Computed values

Y$_{3}$Ru$_{2}$Zn$_{9}$ (space group Immm) by DFT-r2SCAN (remark: metallic, and in good metals electrons carry most of the heat) -> K/μ 2.41, longitudinal speed of sound 4.47 km/s, shear sound velocity 2.31 km/s, average elastic wave velocity v$_{m}$ 2.58 km/s, T$_{D}$ 297 K, minimum lattice thermal conductivity 0.76 W m⁻¹ K⁻¹
MgCrPd14 (space group P4/mmm) by DFT-r2SCAN (remark: metallic, and in good metals electrons carry most of the heat) -> K/μ 3.32, longitudinal speed of sound 4.66 km/s, shear sound velocity 2.16 km/s, average elastic wave velocity v$_{m}$ 2.43 km/s, T$_{D}$ 294 K, minimum lattice thermal conductivity 0.83 W m⁻¹ K⁻¹
Cu$_{3}$Ag$_{2}$Zn$_{4}$ (space group C2/m) by DFT-r2SCAN (remark: metallic, and in good metals electrons carry most of the heat) -> K/μ 4.17, longitudinal speed of sound 4.23 km/s, shear sound velocity 1.80 km/s, average elastic wave velocity v$_{m}$ 2.04 km/s, T$_{D}$ 254 K, minimum lattice thermal conductivity 0.76 W m⁻¹ K⁻¹
MgAu$_{4}$Zn$_{2}$Sn (space group R$\bar{3}$m) by DFT-r2SCAN (remark: metallic, and in good metals electrons carry most of the heat) -> K/μ 6.41, longitudinal speed of sound 2.83 km/s, shear sound velocity 1.02 km/s, average elastic wave velocity v$_{m}$ 1.15 km/s, T$_{D}$ 131 K, minimum lattice thermal conductivity 0.39 W m⁻¹ K⁻¹
Ba$_{2}$La$_{3}$Te$_{6}$ (space group C2/m) by r2SCAN+rVV10 (remark: metallic, and in good metals electrons carry most of the heat) -> K/μ 1.83, longitudinal speed of sound 3.31 km/s, shear sound velocity 1.86 km/s, average elastic wave velocity v$_{m}$ 2.07 km/s, T$_{D}$ 179 K, minimum lattice thermal conductivity 0.33 W m⁻¹ K⁻¹
CrPSe$_{2}$S$_{2}$ (space group C2/m) by r2SCAN+rVV10 -> K/μ 1.58, longitudinal speed of sound 3.83 km/s, shear sound velocity 2.25 km/s, average elastic wave velocity v$_{m}$ 2.49 km/s, T$_{D}$ 265 K, minimum lattice thermal conductivity 0.59 W m⁻¹ K⁻¹
Y$_{3}$Mg$_{5}$ (space group Cmmm) by DFT-r2SCAN (remark: metallic, and in good metals electrons carry most of the heat) -> K/μ 1.56, longitudinal speed of sound 5.09 km/s, shear sound velocity 2.99 km/s, average elastic wave velocity v$_{m}$ 3.31 km/s, T$_{D}$ 331 K, minimum lattice thermal conductivity 0.69 W m⁻¹ K⁻¹
PrBi2O4Cl (space group P4/mmm) by DFT-r2SCAN -> K/μ 2.17, longitudinal speed of sound 3.87 km/s, shear sound velocity 2.07 km/s, average elastic wave velocity v$_{m}$ 2.31 km/s, T$_{D}$ 264 K, minimum lattice thermal conductivity 0.66 W m⁻¹ K⁻¹
Ti$_{2}$Sn(PO$_{4}$)$_{3}$ (space group R$\bar{3}$c) by r2SCAN+U -> K/μ 2.26, longitudinal speed of sound 7.84 km/s, shear sound velocity 4.14 km/s, average elastic wave velocity v$_{m}$ 4.63 km/s, T$_{D}$ 581 K, minimum lattice thermal conductivity 1.6 W m⁻¹ K⁻¹
La2MgVO6 (space group P21/c) by r2SCAN+U -> K/μ 1.85, longitudinal speed of sound 6.58 km/s, shear sound velocity 3.69 km/s, average elastic wave velocity v$_{m}$ 4.11 km/s, T$_{D}$ 534 K, minimum lattice thermal conductivity 1.5 W m⁻¹ K⁻¹
Ca$_{9}$In$_{4}$N (space group I4/m) by DFT-r2SCAN (remark: metallic, and in good metals electrons carry most of the heat) -> K/μ 2.52, longitudinal speed of sound 3.83 km/s, shear sound velocity 1.95 km/s, average elastic wave velocity v$_{m}$ 2.19 km/s, T$_{D}$ 210 K, minimum lattice thermal conductivity 0.45 W m⁻¹ K⁻¹
LiSrAl$_{3}$N$_{4}$ (strontium lithium nitridoaluminate) (space group P$\bar{1}$) by DFT-r2SCAN -> K/μ 1.41, longitudinal speed of sound 8.53 km/s, shear sound velocity 5.15 km/s, average elastic wave velocity v$_{m}$ 5.69 km/s, T$_{D}$ 751 K, minimum lattice thermal conductivity 2.1 W m⁻¹ K⁻¹
Zr2BN (space group Cmcm) by DFT-r2SCAN (remark: metallic, and in good metals electrons carry most of the heat) -> K/μ 1.62, longitudinal speed of sound 7.58 km/s, shear sound velocity 4.41 km/s, average elastic wave velocity v$_{m}$ 4.90 km/s, T$_{D}$ 622 K, minimum lattice thermal conductivity 1.7 W m⁻¹ K⁻¹
Ag2ZnGeTe4 (space group I-4) by r2SCAN+rVV10 -> K/μ 2.96, longitudinal speed of sound 3.44 km/s, shear sound velocity 1.66 km/s, average elastic wave velocity v$_{m}$ 1.87 km/s, T$_{D}$ 179 K, minimum lattice thermal conductivity 0.39 W m⁻¹ K⁻¹
Mn$_{2}$Pd$_{9}$In (space group P4/mmm) by DFT-r2SCAN (remark: metallic, and in good metals electrons carry most of the heat) -> K/μ 3.15, longitudinal speed of sound 4.62 km/s, shear sound velocity 2.18 km/s, average elastic wave velocity v$_{m}$ 2.46 km/s, T$_{D}$ 295 K, minimum lattice thermal conductivity 0.81 W m⁻¹ K⁻¹
LaInO (space group P4/nmm) by DFT-r2SCAN (remark: metallic, and in good metals electrons carry most of the heat) -> K/μ 3.87, longitudinal speed of sound 3.51 km/s, shear sound velocity 1.54 km/s, average elastic wave velocity v$_{m}$ 1.74 km/s, T$_{D}$ 180 K, minimum lattice thermal conductivity 0.44 W m⁻¹ K⁻¹
La6Cu6O17 (space group C2/m) by DFT-r2SCAN (remark: metallic, and in good metals electrons carry most of the heat) -> K/μ 2.38, longitudinal speed of sound 5.72 km/s, shear sound velocity 2.97 km/s, average elastic wave velocity v$_{m}$ 3.32 km/s, T$_{D}$ 409 K, minimum lattice thermal conductivity 1.1 W m⁻¹ K⁻¹
C$_{6}$H$_{6}$BFO$_{2}$ (space group P2$_{1}$/c) by r2SCAN+rVV10 -> K/μ 1.87, longitudinal speed of sound 4.07 km/s, shear sound velocity 2.27 km/s, average elastic wave velocity v$_{m}$ 2.53 km/s, T$_{D}$ 360 K, minimum lattice thermal conductivity 1.1 W m⁻¹ K⁻¹
MnPd$_{6}$Cu$_{2}$ (space group C2/m) by DFT-r2SCAN (remark: metallic, and in good metals electrons carry most of the heat) -> K/μ 3.05, longitudinal speed of sound 4.77 km/s, shear sound velocity 2.27 km/s, average elastic wave velocity v$_{m}$ 2.56 km/s, T$_{D}$ 315 K, minimum lattice thermal conductivity 0.88 W m⁻¹ K⁻¹
C$_{12}$H$_{22}$CaO$_{14}$ (calcium gluconate) (space group C2) by r2SCAN+rVV10 -> K/μ 1.97, longitudinal speed of sound 4.91 km/s, shear sound velocity 2.70 km/s, average elastic wave velocity v$_{m}$ 3.01 km/s, T$_{D}$ 447 K, minimum lattice thermal conductivity 1.4 W m⁻¹ K⁻¹
Ba$_{2}$ZrSe$_{2}$S$_{2}$ (space group I4/mmm) by r2SCAN+rVV10 -> K/μ 1.92, longitudinal speed of sound 4.53 km/s, shear sound velocity 2.51 km/s, average elastic wave velocity v$_{m}$ 2.80 km/s, T$_{D}$ 271 K, minimum lattice thermal conductivity 0.56 W m⁻¹ K⁻¹
CaCoRuO$_{6}$ (space group P312) by r2SCAN+U -> K/μ 2.31, longitudinal speed of sound 6.25 km/s, shear sound velocity 3.27 km/s, average elastic wave velocity v$_{m}$ 3.66 km/s, T$_{D}$ 478 K, minimum lattice thermal conductivity 1.4 W m⁻¹ K⁻¹
C$_{24}$H$_{32}$CuN$_{8}$O$_{4}$S$_{2}$ (space group P$\bar{1}$) by r2SCAN+rVV10 -> K/μ 1.92, longitudinal speed of sound 4.15 km/s, shear sound velocity 2.30 km/s, average elastic wave velocity v$_{m}$ 2.57 km/s, T$_{D}$ 363 K, minimum lattice thermal conductivity 1.1 W m⁻¹ K⁻¹
RhGe$_{2}$Te$_{2}$Se$_{2}$ (space group C2/m) by r2SCAN+rVV10 (remark: metallic, and in good metals electrons carry most of the heat) -> K/μ 1.90, longitudinal speed of sound 3.47 km/s, shear sound velocity 1.93 km/s, average elastic wave velocity v$_{m}$ 2.15 km/s, T$_{D}$ 221 K, minimum lattice thermal conductivity 0.49 W m⁻¹ K⁻¹
Ba2SrIn2 (space group C2/m) by DFT-r2SCAN (remark: metallic, and in good metals electrons carry most of the heat) -> K/μ 2.66, longitudinal speed of sound 2.53 km/s, shear sound velocity 1.27 km/s, average elastic wave velocity v$_{m}$ 1.42 km/s, T$_{D}$ 123 K, minimum lattice thermal conductivity 0.24 W m⁻¹ K⁻¹
C$_{12}$H$_{8}$O$_{2}$ (space group P2$_{1}$/c) by r2SCAN+rVV10 -> K/μ 2.15, longitudinal speed of sound 4.05 km/s, shear sound velocity 2.17 km/s, average elastic wave velocity v$_{m}$ 2.42 km/s, T$_{D}$ 344 K, minimum lattice thermal conductivity 1.1 W m⁻¹ K⁻¹
Pd3Pt4Cu (space group C2/m) by DFT-r2SCAN (remark: metallic, and in good metals electrons carry most of the heat) -> K/μ 3.55, longitudinal speed of sound 4.35 km/s, shear sound velocity 1.97 km/s, average elastic wave velocity v$_{m}$ 2.22 km/s, T$_{D}$ 270 K, minimum lattice thermal conductivity 0.77 W m⁻¹ K⁻¹
Sc$_{3}$Ti$_{2}$NbN$_{6}$ (space group C2/m) by DFT-r2SCAN (remark: metallic, and in good metals electrons carry most of the heat) -> K/μ 1.41, longitudinal speed of sound 9.69 km/s, shear sound velocity 5.85 km/s, average elastic wave velocity v$_{m}$ 6.47 km/s, T$_{D}$ 880 K, minimum lattice thermal conductivity 2.5 W m⁻¹ K⁻¹
CaY$_{2}$Al$_{6}$ (space group P6/mmm) by DFT-r2SCAN (remark: metallic, and in good metals electrons carry most of the heat) -> K/μ 1.17, longitudinal speed of sound 6.69 km/s, shear sound velocity 4.23 km/s, average elastic wave velocity v$_{m}$ 4.65 km/s, T$_{D}$ 499 K, minimum lattice thermal conductivity 1.1 W m⁻¹ K⁻¹
LaSc$_{4}$Cu$_{5}$ (space group P4/mmm) by DFT-r2SCAN (remark: metallic, and in good metals electrons carry most of the heat) -> K/μ 2.22, longitudinal speed of sound 4.86 km/s, shear sound velocity 2.58 km/s, average elastic wave velocity v$_{m}$ 2.89 km/s, T$_{D}$ 327 K, minimum lattice thermal conductivity 0.81 W m⁻¹ K⁻¹
TlAgV$_{2}$O$_{6}$ (space group C2/c) by DFT-r2SCAN -> K/μ 3.29, longitudinal speed of sound 3.41 km/s, shear sound velocity 1.59 km/s, average elastic wave velocity v$_{m}$ 1.79 km/s, T$_{D}$ 213 K, minimum lattice thermal conductivity 0.59 W m⁻¹ K⁻¹
MgZnS$_{2}$ (space group Cm) by DFT-r2SCAN -> K/μ 2.56, longitudinal speed of sound 5.86 km/s, shear sound velocity 2.97 km/s, average elastic wave velocity v$_{m}$ 3.33 km/s, T$_{D}$ 358 K, minimum lattice thermal conductivity 0.86 W m⁻¹ K⁻¹